First-principles data

When the point defect V_{Ge}^0 (site 2 of 3) in Sn4Ge3Si5 [Pm] (24-atom supercell, elemental reference states) is calculated with PBEsol (remark: doubtful), the formation energy E_f is 1.47 eV.

We ran r²SCAN+D3(BJ) on the point defect Hg_{i}^0 in CsRbHgSn [Amm2] (32-atom supercell, elemental reference states) (remark: doubtful: it includes the strain energy of another functional's geometry) and found that its formation energy E_f is 0.30 eV.

We ran PBEsol on a neutral H interstitial in La6As2P3Se [P-1] (36-atom cell, from the pure elements) and found that its formation energy E_f is 0.12 eV.

We ran PET-OMat-S (machine-learned potential) on the point defect Te_{Cd}^0 (site 4 of 4) in ordered Cd0.5Zn0.5Te [R3m] (48-atom supercell, elemental reference states) and found that its formation energy E_f is 2.13 eV.

We ran r²SCAN+D3(BJ)-ATM on the point defect P_{As}^0 (next to 4 In) in ordered In0.875Al0.125P0.5As0.5 [Cmm2] (32-atom supercell, elemental reference states) and found that its formation energy E_f is -0.01 eV.

We ran HSE06 on a neutral As vacancy (8-fold site) in Ba2Cd2As3 [C2/m] (42-atom cell, from the pure elements) (remark: doubtful: it includes the strain energy of another functional's geometry) and found that its formation energy E_f is 1.92 eV.

When the point defect V_{Ni}^0 (site 1 of 3) in RhNi3Ge4 [Pm] (32-atom supercell, elemental reference states) is calculated with r2SCAN, the formation energy E_f is 1.45 eV.

We ran TM on a neutral U vacancy in Rb2UO4 [I4/mmm] (35-atom cell, from the pure elements) (remark: doubtful: it includes the strain energy of another functional's geometry) and found that its formation energy E_f is 19.89 eV.